Task: estimate the HISS result for the Sc3CoZn2 (110) surface in P4/mmm (9.0 Å thick).
Answer: net magnetic moment 0.09 μB per atom

Task: estimate the DFT (PBEsol) result for Li4V4Os4SnPb3 in P-43m.
Answer: volume 15.1 Å³ per atom

Q: What does DFT (PBEsol) give for the Ru5Co2 (11-20) surface in R-3m (6.6 Å thick)?
A: The density of states within about 0.2 eV of the Fermi level is 1.229 states/eV per atom, the spin polarisation near the Fermi level is -13.05 % and the largest spin moment on one atom is 1.716 μB.

Task: estimate the hybrid DFT (HSE06) result for the La4RhPd (101) surface in P4/mcc (4.7 Å thick).
Answer: density of states within about 0.2 eV of the Fermi level 0.779 states/eV per atom

Q: What does optB88-vdW give for BaMg2Ge2 in I4/mmm?
A: The density of states within about 0.4 eV of the Fermi level is 0.340 states/eV per atom.

Task: estimate the vdW-DF2 result for the Rh2ZnIn2 (100) surface in P4/mbm (6.5 Å thick) (remark: doubtful: it includes the strain energy of another functional's geometry).
Answer: surface energy 1.15 J/m²

Task: estimate the rVV10 result for a two-dimensional (2D) nanosheet of GeAs2 in Pbam (2-layer).
Answer: hole mass (harmonic mean over directions) 0.438 m_e

Task: estimate the rev-vdW-DF2 result for Ba2MgZnGe2 in C2/m (remark: doubtful: it includes the strain energy of another functional's geometry).
Answer: formation energy -0.50 eV per atom

Q: What does optB86b-vdW give for Y2Pd2In in P4/mbm?
A: The calculated band gap is 0.00 eV.

Task: estimate the rev-vdW-DF2 result for a neutral hydrogen interstitial defect in HfSnSi2O8 in Cmmm (48-atom supercell).
Answer: calculated widest gap near the Fermi level 2.870 eV and calculated gap between filled and empty levels 0.000 eV

Q: What does DFT (PBEsol) give for HfNbCN in P4mm?
A: The density of states within about 0.4 eV of the Fermi level is 0.344 states/eV per atom, the shear modulus (Hill average) is 178.9 GPa, the Young's modulus (Hill average) is 445.4 GPa, the elastic constant C11 is 539.3 GPa, the elastic constant C12 is 224.1 GPa and the elastic constant C13 is 118.4 GPa.

Task: estimate the mTASK result for Mg2Ge2PSb3 in C2.
Answer: hole mass (harmonic mean over directions) 0.222 m_e